Within DD-PBE0 + transition-state theory with r²SCAN prefactors, interstitial H in amorphous InGaZnO4 (168-atom sample no. 1) (remark: a learned potential made the glass; the activation energy is too high, to judge by measurements; the highest saddle's energy is only estimated) is found to have an activation energy of the defect diffusion coefficient, charge +1, 100–400 °C of 1.41 eV and a log10 of the frequency factor D$_0$ for diffusion in cm²/s, charge +1, 100–400 °C of 0.1.